Relaxed structures from a DFT study of Ni at the coincidence interface of Mo(110) with Ta-terminated WC-type TaN(0001)

They can include metastable forms and reference structures, such as a clean host or a free molecule. Learned potentials proposed many of the starting structures, and made any amorphous part.

A periodic cell (Mo89N42NiTa56, net moment 0.4 μB), relaxed in r2SCAN with the first 43 atoms held:
188
Lattice="0 7.7175 0 -13.6428 0 0 -0.8689 -1.413 24.5561" pbc="T T T"
Mo -1.758 2.197 0.004
N -2.921 0.584 20.647
N -0.978 2.755 20.648
N -3.889 3.339 20.65
N -1.952 5.534 20.647
N -7.773 -1.166 20.66
N -10.701 -0.664 20.681
N -13.643 -0.034 20.654
N -5.828 1.098 20.654
N -8.746 1.564 20.668
N -11.68 2.104 20.679
N -6.8 3.826 20.656
N -9.723 4.302 20.677
N -12.662 4.89 20.669
N -4.857 6.083 20.653
Ta -3.247 -0.994 22.13
Ta -6.16 -0.54 22.134
Ta -9.056 -0.163 22.14
Ta -11.999 0.39 22.127
Ta -1.297 1.133 22.113
Ta -4.219 1.757 22.135
Ta -7.124 2.152 22.134
Ta -10.029 2.562 22.143
Ta -12.984 3.204 22.12
Ta -2.275 3.939 22.121
Ta -5.192 4.478 22.135
Ta -8.088 4.849 22.136
Ta -11.01 5.319 22.138
Ta -13.963 6.031 22.116
Mo -5.319 0.777 24.472
Mo -13.533 0.854 24.507
Mo -8.064 0.914 24.455
Mo -10.793 0.975 24.521
Mo -3.522 3.332 24.538
Mo -14.448 3.413 24.513
Mo -6.231 3.389 24.458
Mo -11.696 3.512 24.545
Mo -8.98 3.528 24.464
Mo -4.416 5.9 24.501
Mo -12.614 6.034 24.532
Mo -7.147 6.01 24.453
Mo -1.721 5.962 24.546
Mo -9.89 6.125 24.488
Mo -8.098 0.999 2.15
Mo -5.382 0.971 2.143
Mo -6.287 3.554 2.136
Mo -7.192 6.137 2.141
Mo -13.557 0.97 2.22
Mo -10.831 1.002 2.187
Mo -2.654 0.954 2.185
Mo -3.567 3.53 2.172
Mo -0.822 3.532 2.207
Mo -11.742 3.567 2.205
Mo -9.004 3.576 2.162
Mo -12.652 6.129 2.221
Mo -9.917 6.149 2.172
Mo -4.476 6.106 2.156
Mo -1.737 6.099 2.192
Mo -4.474 2.249 4.393
Mo -1.742 2.249 4.413
Mo -12.641 2.255 4.416
Mo -9.911 2.264 4.411
Mo -7.195 2.261 4.392
Mo -13.56 4.826 4.415
Mo -10.817 4.831 4.416
Mo -8.099 4.838 4.396
Mo -5.384 4.828 4.39
Mo -2.652 4.815 4.405
Mo -11.726 7.401 4.418
Mo -9.004 7.411 4.401
Mo -6.289 7.402 4.386
Mo -3.563 7.389 4.396
Mo -0.83 7.397 4.419
Mo -5.379 0.948 6.641
Mo -13.542 0.956 6.642
Mo -8.095 0.958 6.65
Mo -2.652 0.955 6.631
Mo -11.727 3.536 6.642
Mo -6.287 3.526 6.647
Mo -3.559 3.522 6.633
Mo -0.807 3.522 6.648
Mo -12.633 6.101 6.634
Mo -4.47 6.092 6.635
Mo -1.736 6.1 6.631
Mo -10.814 0.966 6.652
Mo -9.001 3.535 6.651
Mo -9.912 6.109 6.658
Mo -7.203 6.106 6.662
Mo -0.813 -0.344 8.824
Mo -1.713 2.214 8.84
Mo -13.544 4.813 8.838
Mo -2.633 4.779 8.845
Mo -6.284 -0.352 8.888
Mo -3.551 -0.366 8.851
Mo -11.732 -0.327 8.879
Mo -9.026 -0.3 8.925
Mo -12.597 2.229 8.899
Mo -7.19 2.227 8.9
Mo -4.469 2.209 8.86
Mo -9.897 2.269 8.862
Mo -10.812 4.823 8.888
Mo -8.09 4.816 8.907
Mo -5.375 4.785 8.875
Mo -2.657 0.874 11.026
Mo -3.551 3.41 11.041
Mo -5.348 0.836 11.105
Mo -13.549 0.945 11.097
Ni -10.753 1.01 11.064
Mo -8.085 0.963 11.129
Mo -6.261 3.445 11.124
Mo -9.033 3.53 11.121
Mo -0.806 3.508 11.092
Mo -11.719 3.576 11.081
Mo -4.45 5.974 11.075
Mo -7.187 6.052 11.129
Mo -1.733 6.055 11.053
Mo -12.603 6.171 11.052
Mo -9.907 6.18 11.108
Ta -9.083 -0.128 13.433
Ta -11.978 0.439 13.411
Ta -7.146 2.172 13.45
Ta -10.059 2.587 13.443
Ta -8.113 4.865 13.449
Ta -6.183 -0.517 13.453
Ta -1.308 1.145 13.471
Ta -4.236 1.778 13.454
Ta -13.003 3.228 13.488
Ta -2.294 3.95 13.469
Ta -5.211 4.503 13.453
Ta -11.024 5.351 13.453
Ta -13.965 6.053 13.47
Ta -3.261 6.738 13.457
N -10.719 -0.644 14.9
N -13.642 -0.016 14.921
N -2.93 0.597 14.94
N -5.84 1.113 14.934
N -8.758 1.588 14.92
N -11.695 2.127 14.912
N -0.989 2.765 14.945
N -3.901 3.354 14.94
N -6.814 3.841 14.932
N -9.734 4.321 14.915
N -12.669 4.908 14.925
N -1.958 5.55 14.936
N -4.87 6.099 14.936
N -7.791 6.571 14.924
Ta -6.172 -0.561 16.349
Ta -9.094 -0.056 16.341
Ta -12.016 0.497 16.336
Ta -7.145 2.179 16.348
Ta -10.067 2.692 16.343
Ta -8.119 4.919 16.347
Ta -11.042 5.451 16.345
Ta -13.965 6.045 16.349
Ta -1.298 1.098 16.352
Ta -4.224 1.666 16.351
Ta -12.991 3.269 16.354
Ta -2.276 3.868 16.354
Ta -5.199 4.415 16.35
Ta -3.25 6.629 16.351
N -10.714 -0.612 17.791
N -13.636 -0.027 17.791
N -2.92 0.557 17.793
N -5.841 1.089 17.794
N -8.764 1.599 17.793
N -11.688 2.149 17.793
N -0.97 2.744 17.795
N -3.895 3.314 17.794
N -6.815 3.831 17.794
N -9.739 4.348 17.794
N -12.663 4.92 17.795
N -1.945 5.513 17.793
N -4.868 6.063 17.793
N -7.79 6.574 17.793
Ta -3.245 -1.096 19.235
Ta -6.165 -0.569 19.237
Ta -9.087 -0.067 19.24
Ta -12.011 0.488 19.237
Ta -1.294 1.091 19.233
Ta -4.218 1.659 19.236
Ta -7.138 2.17 19.238
Ta -10.062 2.682 19.242
Ta -12.985 3.261 19.239
Ta -2.27 3.86 19.234
Ta -5.192 4.406 19.237
Ta -8.113 4.908 19.239
Ta -11.037 5.44 19.242
Ta -13.962 6.036 19.235

A periodic cell (Mo89N42NiTa56), relaxed in r2SCAN with the first 43 atoms held:
188
Lattice="0 7.7175 0 -13.6428 0 0 -0.8689 -1.413 24.5561" pbc="T T T"
Mo -1.758 2.197 0.004
N -2.921 0.584 20.647
N -0.978 2.755 20.648
N -3.889 3.339 20.65
N -1.952 5.534 20.647
N -7.773 -1.166 20.66
N -10.701 -0.664 20.681
N -13.643 -0.034 20.654
N -5.828 1.098 20.654
N -8.746 1.564 20.668
N -11.68 2.104 20.679
N -6.8 3.826 20.656
N -9.723 4.302 20.677
N -12.662 4.89 20.669
N -4.857 6.083 20.653
Ta -3.247 -0.994 22.13
Ta -6.16 -0.54 22.134
Ta -9.056 -0.163 22.14
Ta -11.999 0.39 22.127
Ta -1.297 1.133 22.113
Ta -4.219 1.757 22.135
Ta -7.124 2.152 22.134
Ta -10.029 2.562 22.143
Ta -12.984 3.204 22.12
Ta -2.275 3.939 22.121
Ta -5.192 4.478 22.135
Ta -8.088 4.849 22.136
Ta -11.01 5.319 22.138
Ta -13.963 6.031 22.116
Mo -5.319 0.777 24.472
Mo -13.533 0.854 24.507
Mo -8.064 0.914 24.455
Mo -10.793 0.975 24.521
Mo -3.522 3.332 24.538
Mo -14.448 3.413 24.513
Mo -6.231 3.389 24.458
Mo -11.696 3.512 24.545
Mo -8.98 3.528 24.464
Mo -4.416 5.9 24.501
Mo -12.614 6.034 24.532
Mo -7.147 6.01 24.453
Mo -1.721 5.962 24.546
Mo -9.89 6.125 24.488
Mo -5.388 0.991 2.141
Mo -6.294 3.574 2.136
Mo -7.2 6.158 2.141
Mo -13.566 0.996 2.22
Mo -10.839 1.026 2.188
Mo -8.104 1.021 2.151
Mo -2.662 0.975 2.185
Mo -11.752 3.59 2.206
Mo -9.012 3.596 2.162
Mo -3.575 3.552 2.172
Mo -0.832 3.557 2.208
Mo -4.484 6.129 2.156
Mo -1.745 6.123 2.193
Mo -12.661 6.152 2.222
Mo -9.923 6.17 2.175
Mo -12.661 2.301 4.417
Mo -9.925 2.304 4.409
Mo -7.209 2.301 4.391
Mo -4.49 2.291 4.393
Mo -1.759 2.294 4.413
Mo -13.578 4.873 4.42
Mo -10.833 4.874 4.416
Mo -8.113 4.876 4.397
Mo -5.397 4.867 4.392
Mo -2.672 4.862 4.405
Mo -11.744 7.447 4.416
Mo -6.304 7.442 4.389
Mo -3.582 7.432 4.4
Mo -0.849 7.443 4.421
Mo -9.02 7.453 4.403
Mo -13.574 1.022 6.638
Mo -5.397 1.014 6.649
Mo -2.677 1.023 6.627
Mo -11.752 3.603 6.648
Mo -6.307 3.589 6.644
Mo -3.586 3.59 6.631
Mo -0.858 3.6 6.649
Mo -12.66 6.168 6.642
Mo -4.496 6.159 6.638
Mo -1.769 6.166 6.641
Mo -10.841 1.033 6.651
Mo -8.108 1.019 6.663
Mo -9.022 3.6 6.655
Mo -9.931 6.176 6.654
Mo -7.212 6.168 6.652
Mo -0.857 -0.255 8.83
Mo -1.767 2.305 8.834
Mo -13.592 4.906 8.847
Mo -6.28 -0.295 8.914
Mo -3.575 -0.276 8.875
Mo -11.753 -0.233 8.872
Mo -9.021 -0.24 8.899
Mo -12.674 2.34 8.861
Mo -9.929 2.335 8.894
Mo -7.211 2.309 8.901
Mo -4.49 2.296 8.87
Mo -10.837 4.911 8.883
Mo -8.113 4.894 8.904
Mo -5.408 4.858 8.857
Mo -2.712 4.891 8.885
Mo -3.592 3.547 11.049
Mo -12.658 6.253 11.045
Mo -5.387 0.942 11.085
Mo -2.714 0.946 11.051
Mo -8.094 1.048 11.132
Mo -13.586 1.055 11.059
Mo -10.85 1.149 11.102
Mo -6.255 3.573 11.118
Mo -0.868 3.591 11.088
Mo -11.759 3.717 11.069
Mo -9.022 3.66 11.132
Mo -7.204 6.144 11.12
Ni -4.579 6.103 11.131
Mo -1.776 6.149 11.085
Mo -9.942 6.276 11.122
Ta -6.147 -0.498 13.429
Ta -11.975 0.347 13.45
Ta -5.166 4.486 13.447
Ta -8.083 4.907 13.449
Ta -10.99 5.31 13.447
Ta -3.241 6.653 13.418
Ta -9.046 -0.117 13.456
Ta -1.295 1.041 13.472
Ta -4.219 1.746 13.455
Ta -7.122 2.209 13.456
Ta -10.016 2.587 13.45
Ta -12.961 3.129 13.463
Ta -2.247 3.856 13.486
Ta -13.948 5.944 13.468
N -10.686 -0.668 14.913
N -13.627 -0.084 14.919
N -2.923 0.546 14.923
N -5.824 1.104 14.931
N -8.735 1.58 14.932
N -11.665 2.081 14.909
N -0.959 2.703 14.937
N -3.885 3.324 14.942
N -6.789 3.843 14.931
N -9.71 4.31 14.923
N -12.645 4.849 14.909
N -1.943 5.495 14.93
N -4.854 6.08 14.927
N -7.762 6.57 14.929
Ta -6.153 -0.573 16.343
Ta -9.074 -0.069 16.349
Ta -12 0.466 16.345
Ta -1.284 1.059 16.349
Ta -4.208 1.641 16.348
Ta -10.049 2.675 16.348
Ta -12.974 3.231 16.348
Ta -5.181 4.398 16.347
Ta -8.1 4.908 16.348
Ta -11.025 5.425 16.345
Ta -13.95 6.005 16.348
Ta -3.234 6.599 16.339
Ta -7.127 2.169 16.35
Ta -2.259 3.833 16.354
N -10.701 -0.629 17.794
N -13.627 -0.051 17.79
N -2.91 0.536 17.788
N -5.829 1.078 17.792
N -8.751 1.589 17.797
N -11.676 2.13 17.793
N -0.959 2.719 17.792
N -3.884 3.297 17.792
N -6.802 3.823 17.794
N -9.727 4.336 17.795
N -12.651 4.896 17.791
N -1.935 5.492 17.789
N -4.856 6.051 17.789
N -7.776 6.564 17.794
Ta -3.239 -1.105 19.232
Ta -6.158 -0.575 19.236
Ta -9.081 -0.073 19.242
Ta -12.005 0.478 19.239
Ta -1.289 1.079 19.232
Ta -4.212 1.65 19.235
Ta -7.132 2.164 19.238
Ta -10.056 2.675 19.244
Ta -12.98 3.249 19.238
Ta -2.264 3.849 19.233
Ta -5.185 4.4 19.236
Ta -8.106 4.903 19.24
Ta -11.031 5.431 19.242
Ta -13.956 6.024 19.234

A periodic cell (Mo89N42NiTa56), relaxed in r2SCAN with the first 43 atoms held:
188
Lattice="0 7.7175 0 -13.6428 0 0 -0.8689 -1.413 24.5561" pbc="T T T"
Mo -1.758 2.197 0.004
N -2.921 0.584 20.647
N -0.978 2.755 20.648
N -3.889 3.339 20.65
N -1.952 5.534 20.647
N -7.773 -1.166 20.66
N -10.701 -0.664 20.681
N -13.643 -0.034 20.654
N -5.828 1.098 20.654
N -8.746 1.564 20.668
N -11.68 2.104 20.679
N -6.8 3.826 20.656
N -9.723 4.302 20.677
N -12.662 4.89 20.669
N -4.857 6.083 20.653
Ta -3.247 -0.994 22.13
Ta -6.16 -0.54 22.134
Ta -9.056 -0.163 22.14
Ta -11.999 0.39 22.127
Ta -1.297 1.133 22.113
Ta -4.219 1.757 22.135
Ta -7.124 2.152 22.134
Ta -10.029 2.562 22.143
Ta -12.984 3.204 22.12
Ta -2.275 3.939 22.121
Ta -5.192 4.478 22.135
Ta -8.088 4.849 22.136
Ta -11.01 5.319 22.138
Ta -13.963 6.031 22.116
Mo -5.319 0.777 24.472
Mo -13.533 0.854 24.507
Mo -8.064 0.914 24.455
Mo -10.793 0.975 24.521
Mo -3.522 3.332 24.538
Mo -14.448 3.413 24.513
Mo -6.231 3.389 24.458
Mo -11.696 3.512 24.545
Mo -8.98 3.528 24.464
Mo -4.416 5.9 24.501
Mo -12.614 6.034 24.532
Mo -7.147 6.01 24.453
Mo -1.721 5.962 24.546
Mo -9.89 6.125 24.488
Mo -5.38 0.959 2.143
Mo -6.285 3.541 2.14
Mo -7.191 6.126 2.141
Mo -2.656 0.94 2.184
Mo -13.56 0.958 2.222
Mo -10.832 0.989 2.186
Mo -8.098 0.986 2.15
Mo -3.568 3.516 2.172
Mo -0.825 3.519 2.208
Mo -11.746 3.554 2.204
Mo -9.004 3.561 2.163
Mo -12.655 6.115 2.221
Mo -9.916 6.134 2.173
Mo -4.475 6.095 2.158
Mo -1.738 6.085 2.193
Mo -12.643 2.229 4.418
Mo -9.912 2.24 4.408
Mo -7.191 2.236 4.393
Mo -4.472 2.221 4.397
Mo -1.744 2.223 4.415
Mo -13.561 4.8 4.42
Mo -10.818 4.809 4.412
Mo -8.096 4.813 4.397
Mo -5.381 4.801 4.391
Mo -2.654 4.792 4.407
Mo -11.727 7.376 4.414
Mo -9.004 7.388 4.404
Mo -6.287 7.377 4.391
Mo -3.564 7.363 4.4
Mo -0.832 7.373 4.417
Mo -13.553 0.916 6.636
Mo -2.649 0.909 6.632
Mo -3.559 3.485 6.64
Mo -0.827 3.485 6.639
Mo -12.638 6.064 6.631
Mo -9.909 6.072 6.649
Mo -1.733 6.057 6.644
Mo -10.825 0.932 6.656
Mo -8.094 0.925 6.651
Mo -5.372 0.913 6.651
Mo -11.733 3.494 6.651
Mo -9.001 3.502 6.652
Mo -6.282 3.49 6.651
Mo -7.186 6.068 6.653
Mo -4.459 6.051 6.653
Mo -0.807 -0.407 8.838
Mo -1.732 2.148 8.84
Mo -11.731 -0.371 8.851
Mo -8.989 -0.364 8.893
Mo -6.271 -0.395 8.899
Mo -3.54 -0.425 8.872
Mo -12.677 2.213 8.877
Mo -9.899 2.209 8.879
Mo -7.177 2.191 8.903
Mo -4.457 2.156 8.875
Mo -13.556 4.745 8.869
Mo -5.363 4.741 8.884
Mo -2.61 4.698 8.878
Mo -10.815 4.785 8.875
Mo -8.084 4.772 8.903
Mo -2.604 0.806 11.047
Mo -3.538 3.33 11.039
Mo -11.706 3.519 11.036
Mo -13.535 0.822 11.083
Mo -5.329 0.798 11.118
Mo -8.082 0.942 11.133
Mo -10.821 0.978 11.062
Ni -0.859 3.288 11.148
Mo -6.243 3.417 11.133
Mo -8.992 3.554 11.119
Mo -4.409 5.918 11.094
Mo -1.72 5.918 11.052
Mo -12.664 5.998 11.085
Mo -7.158 6.036 11.133
Mo -9.91 6.148 11.096
Ta -9.077 -0.133 13.448
Ta -4.242 1.786 13.449
Ta -10.05 2.598 13.444
Ta -13.024 3.298 13.415
Ta -2.29 4.008 13.412
Ta -6.177 -0.519 13.457
Ta -12.021 0.453 13.465
Ta -1.322 1.186 13.474
Ta -7.14 2.179 13.456
Ta -5.206 4.499 13.457
Ta -8.108 4.877 13.453
Ta -11.036 5.359 13.455
Ta -13.988 6.12 13.492
Ta -3.273 6.764 13.464
N -10.719 -0.629 14.908
N -13.656 0.018 14.948
N -2.935 0.619 14.943
N -5.842 1.12 14.936
N -8.765 1.591 14.919
N -11.706 2.152 14.897
N -0.994 2.796 14.928
N -3.898 3.37 14.928
N -6.814 3.847 14.932
N -9.74 4.332 14.913
N -12.679 4.937 14.916
N -1.97 5.57 14.935
N -4.87 6.107 14.939
N -7.788 6.575 14.93
Ta -9.097 -0.049 16.346
Ta -12.02 0.515 16.347
Ta -4.227 1.679 16.349
Ta -7.148 2.185 16.35
Ta -10.073 2.704 16.343
Ta -12.996 3.288 16.334
Ta -2.278 3.883 16.338
Ta -5.199 4.423 16.35
Ta -8.121 4.924 16.349
Ta -11.046 5.462 16.346
Ta -6.174 -0.554 16.351
Ta -1.304 1.119 16.352
Ta -13.972 6.061 16.354
Ta -3.253 6.642 16.353
N -10.716 -0.604 17.794
N -13.64 -0.015 17.794
N -2.922 0.568 17.793
N -5.843 1.095 17.794
N -8.767 1.605 17.793
N -11.692 2.162 17.791
N -0.973 2.758 17.788
N -3.895 3.322 17.79
N -6.816 3.836 17.794
N -9.742 4.355 17.794
N -12.666 4.928 17.791
N -1.948 5.521 17.791
N -4.869 6.069 17.794
N -7.792 6.578 17.794
Ta -3.245 -1.091 19.235
Ta -6.166 -0.566 19.238
Ta -9.089 -0.063 19.241
Ta -12.013 0.494 19.239
Ta -1.296 1.097 19.232
Ta -4.219 1.663 19.235
Ta -7.139 2.173 19.239
Ta -10.064 2.686 19.242
Ta -12.988 3.266 19.234
Ta -2.271 3.865 19.231
Ta -5.192 4.41 19.237
Ta -8.114 4.911 19.24
Ta -11.039 5.444 19.242
Ta -13.963 6.041 19.235

A periodic cell (Mo89N42NiTa56), relaxed in r2SCAN with the first 43 atoms held:
188
Lattice="0 7.7175 0 -13.6428 0 0 -0.8689 -1.413 24.5561" pbc="T T T"
Mo -1.758 2.197 0.004
N -2.921 0.584 20.647
N -0.978 2.755 20.648
N -3.889 3.339 20.65
N -1.952 5.534 20.647
N -7.773 -1.166 20.66
N -10.701 -0.664 20.681
N -13.643 -0.034 20.654
N -5.828 1.098 20.654
N -8.746 1.564 20.668
N -11.68 2.104 20.679
N -6.8 3.826 20.656
N -9.723 4.302 20.677
N -12.662 4.89 20.669
N -4.857 6.083 20.653
Ta -3.247 -0.994 22.13
Ta -6.16 -0.54 22.134
Ta -9.056 -0.163 22.14
Ta -11.999 0.39 22.127
Ta -1.297 1.133 22.113
Ta -4.219 1.757 22.135
Ta -7.124 2.152 22.134
Ta -10.029 2.562 22.143
Ta -12.984 3.204 22.12
Ta -2.275 3.939 22.121
Ta -5.192 4.478 22.135
Ta -8.088 4.849 22.136
Ta -11.01 5.319 22.138
Ta -13.963 6.031 22.116
Mo -5.319 0.777 24.472
Mo -13.533 0.854 24.507
Mo -8.064 0.914 24.455
Mo -10.793 0.975 24.521
Mo -3.522 3.332 24.538
Mo -14.448 3.413 24.513
Mo -6.231 3.389 24.458
Mo -11.696 3.512 24.545
Mo -8.98 3.528 24.464
Mo -4.416 5.9 24.501
Mo -12.614 6.034 24.532
Mo -7.147 6.01 24.453
Mo -1.721 5.962 24.546
Mo -9.89 6.125 24.488
Mo -8.099 1.004 2.148
Mo -5.385 0.973 2.142
Mo -6.288 3.557 2.136
Mo -7.194 6.142 2.14
Mo -13.561 0.976 2.219
Mo -10.831 1.007 2.186
Mo -2.656 0.957 2.182
Mo -3.571 3.533 2.171
Mo -0.825 3.538 2.205
Mo -11.746 3.572 2.202
Mo -9.007 3.579 2.161
Mo -12.654 6.134 2.218
Mo -4.479 6.113 2.155
Mo -1.739 6.101 2.192
Mo -9.916 6.154 2.171
Mo -12.643 2.264 4.413
Mo -9.913 2.272 4.406
Mo -7.202 2.267 4.39
Mo -4.481 2.255 4.39
Mo -1.748 2.258 4.41
Mo -13.554 4.83 4.422
Mo -10.819 4.841 4.41
Mo -8.1 4.846 4.385
Mo -5.389 4.832 4.388
Mo -2.66 4.826 4.401
Mo -11.734 7.406 4.405
Mo -9.011 7.417 4.403
Mo -6.304 7.416 4.397
Mo -3.569 7.395 4.392
Mo -0.834 7.407 4.413
Mo -13.549 0.965 6.628
Mo -10.82 0.976 6.639
Mo -5.389 0.956 6.637
Mo -2.659 0.963 6.625
Mo -6.3 3.534 6.645
Mo -3.573 3.532 6.626
Mo -0.825 3.539 6.627
Mo -9.008 3.551 6.637
Mo -12.636 6.118 6.633
Mo -9.913 6.121 6.644
Mo -7.202 6.109 6.647
Mo -4.482 6.104 6.633
Mo -1.746 6.108 6.627
Mo -8.131 0.992 6.684
Mo -11.704 3.529 6.664
Mo -3.564 -0.355 8.847
Mo -0.818 -0.332 8.818
Mo -1.736 2.23 8.824
Mo -12.647 2.263 8.841
Ni -9.874 2.283 8.848
Mo -13.547 4.832 8.821
Mo -2.643 4.793 8.836
Mo -6.308 -0.355 8.889
Mo -11.708 -0.262 8.853
Mo -9.008 -0.321 8.887
Mo -7.183 2.234 8.895
Mo -4.476 2.214 8.855
Mo -10.818 4.843 8.861
Mo -8.129 4.769 8.895
Mo -5.39 4.796 8.869
Mo -2.659 0.883 11.022
Mo -3.566 3.427 11.032
Mo -11.69 3.574 10.994
Mo -5.36 0.85 11.104
Mo -13.545 0.939 11.07
Mo -10.814 1.021 11.06
Mo -8.121 0.999 11.1
Mo -6.271 3.454 11.116
Mo -0.825 3.503 11.076
Mo -9.025 3.589 11.123
Mo -4.459 5.985 11.068
Mo -12.633 6.121 11.054
Mo -7.186 6.067 11.128
Mo -1.744 6.059 11.051
Mo -9.922 6.2 11.1
Ta -9.067 -0.13 13.446
Ta -10.032 2.595 13.443
Ta -11.016 5.331 13.443
Ta -6.176 -0.505 13.454
Ta -12.003 0.409 13.465
Ta -1.305 1.129 13.471
Ta -4.231 1.777 13.453
Ta -7.139 2.185 13.455
Ta -12.984 3.207 13.452
Ta -2.285 3.938 13.467
Ta -5.205 4.504 13.453
Ta -8.096 4.886 13.459
Ta -13.972 6.03 13.473
Ta -3.26 6.729 13.459
N -10.705 -0.65 14.906
N -13.648 -0.031 14.93
N -2.929 0.593 14.939
N -5.835 1.116 14.935
N -8.753 1.583 14.923
N -11.683 2.114 14.907
N -0.979 2.76 14.934
N -3.896 3.35 14.939
N -6.806 3.843 14.936
N -9.726 4.32 14.915
N -12.664 4.897 14.913
N -1.959 5.539 14.94
N -4.865 6.097 14.937
N -7.78 6.572 14.932
Ta -9.089 -0.059 16.347
Ta -12.012 0.49 16.347
Ta -10.063 2.689 16.345
Ta -12.986 3.262 16.345
Ta -11.037 5.444 16.344
Ta -6.167 -0.561 16.351
Ta -1.295 1.093 16.352
Ta -4.22 1.664 16.351
Ta -7.14 2.178 16.351
Ta -2.27 3.862 16.352
Ta -5.193 4.413 16.351
Ta -8.114 4.917 16.351
Ta -13.963 6.036 16.35
Ta -3.246 6.625 16.352
N -10.71 -0.617 17.794
N -13.635 -0.032 17.793
N -2.917 0.555 17.793
N -5.838 1.089 17.795
N -8.761 1.598 17.795
N -11.685 2.146 17.793
N -0.966 2.741 17.792
N -3.891 3.312 17.794
N -6.811 3.83 17.796
N -9.736 4.346 17.795
N -12.66 4.914 17.792
N -1.942 5.509 17.793
N -4.865 6.062 17.795
N -7.786 6.572 17.795
Ta -3.243 -1.097 19.235
Ta -6.163 -0.57 19.238
Ta -9.086 -0.068 19.242
Ta -12.009 0.486 19.239
Ta -1.293 1.089 19.233
Ta -4.217 1.658 19.237
Ta -7.137 2.169 19.239
Ta -10.06 2.681 19.243
Ta -12.984 3.259 19.237
Ta -2.268 3.858 19.234
Ta -5.19 4.406 19.238
Ta -8.111 4.907 19.241
Ta -11.035 5.438 19.242
Ta -13.96 6.033 19.235
